reaction HF* + O* → OH* + F* on Ru(0001) / RPBE//rev-vdW-DF2 / E_a relative to separately adsorbed reactants: 0.24 eV